{"formula": "BeGeSbP", "sg": "Cc", "case": "temperature: 300, grain: 2", "xc": "Boltzmann equation in r2SCAN", "average lattice thermal conductivity at 300 K from the Boltzmann transport equation with r2SCAN [W/m·K]": 31.75, "r2SCAN BTE phonon thermal conductivity κ_ph in the direction of poorest heat conduction at 300 K [W/m·K]": 30.54, "κ_L anisotropy (max/min) at 300 K from the r²SCAN phonon BTE": 1.11, "average frequency-normalised phonon linewidth at 300 K (Boltzmann transport, r2SCAN) [%]": 0.37, "relative coherence contribution to the lattice thermal conductivity at 300 K (BTE, r2SCAN) [%]": 0.08, "κ_l,avg at T = 300 K and grain size d = 2 nm from r²SCAN Boltzmann transport calculations [W/m·K]": 0.720}
{"formula": "Tb2Fe5Co12", "sg": "R-3m", "xc": "r2SCAN", "mass density [g/cm^3]": 8.81, "signed distance to the hull of all other phases (positive above) [meV/atom]": 87, "density of states at the Fermi energy [per eV per atom]": 0.79}
{"formula": "intermetallic HfCuSn", "sg": "P63mc", "xc": "the bands' velocities (r2SCAN, with PBEsol's spin-orbit correction)", "unscreened free-carrier plasma energy (r2SCAN meta-GGA, any SOC correction included) [eV]": 3.02}
{"formula": "NiIr3Si2", "sg": "P-4m2", "xc": "r2SCAN", "formation energy [eV atom⁻¹]": -0.5}
{"formula": "strontium magnesium gallium nitride SrMg2Ga2N4", "sg": "Cm", "xc": "r2SCANh", "ε_inf": 5.19, "lowest zone-center optical phonon frequency [cm⁻¹]": 90, "ω_max(Γ) with LO–TO splitting [cm⁻¹]": 754}
{"formula": "scandium titanium nitride ScTi4N5", "sg": "C2/m", "xc": "r2SCAN", "α²F-weighted log-average phonon energy from r2SCAN [meV]": 33.4, "defect-free London length λ_L with the r2SCAN functional [nm]": 47, "ξ_clean (r²SCAN) [nm]": 79, "Fermi-surface variation of the superconducting energy gap Δ calculated with r2SCAN [%]": 51, "r2SCAN-calculated λ × mean-squared phonon energy [meV²]": 1057}
{"formula": "GaGeO3", "sg": "P-31m", "case": "temperature: 300, mass of: Ga, mass: 300.0", "xc": "Boltzmann equation in the hybrid HSE06, with Ga's mass set to 300", "off-diagonal share of the phonon thermal conductivity at 300 K in an HSE06 BTE calculation with the mass of one atomic species changed [%]": 1.44, "HSE06-BTE ratio of four-phonon to total scattering for heat-conducting modes at T = 300 K, with the mass of one atomic species altered [%]": 4.1, "phonon mean free path at 50% cumulative lattice thermal conductivity at 300 K (BTE, HSE06, one element's mass changed) [nm]": 460.4, "κ_lat(300 K) along the a axis from the BTE with HSE06 force constants and mass substitution on one element [W/m·K]": 21.69, "HSE06 phonon thermal conductivity in the b direction at 300 K from Boltzmann transport theory with one element's mass artificially altered [W/m·K]": 21.69, "HSE06 phonon thermal conductivity in the c direction at 300 K from the Boltzmann transport equation with the mass of one atomic species changed [W/m·K]": 15.93}
{"formula": "grattarolaite (Fe3O3(PO4))", "xc": "PBEsol+DMFT at 600 K with no U on the anions", "E(α = 5 μm⁻¹) in DMFT (insulator) [eV]": 4.0, "α_DMFT(λ = 633 nm) [per μm]": 0.0, "R(633 nm) from DMFT [%]": 8, "paramagnetic band gap in the DMFT optical calculation [eV]": 3.4, "DMFT-calculated solar absorptivity of the insulator at a film thickness of 200 nm [%]": 1}
{"formula": "A15 V3Pt", "xc": "OFR2", "mass density [g/cm^3]": 10.69, "density of states at the Fermi energy [per eV per atom]": 1.63}
{"formula": "lithium calcium arsenide LiCaAs", "sg": "Pnma", "xc": "DD-RSH-CAM with spin-orbit coupling", "calculated VBM–CBM gap [eV]": 2.0}
{"formula": "intermetallic Ca2Au3Ga2", "sg": "Cmcm", "case": "(112)-oriented surface", "xc": "r2SCAN", "γ_surf [J m⁻²]": 0.8}
{"formula": "TbCrGeO5", "sg": "Pbam", "xc": "r2SCAN+U", "remark": "4f moments left out", "max. atomic moment [Bohr magnetons]": 2.37, "μ_0M_s [T]": 0.00, "energy advantage of parallel spin alignment over the best alternative arrangement [meV per magnetic atom]": -38}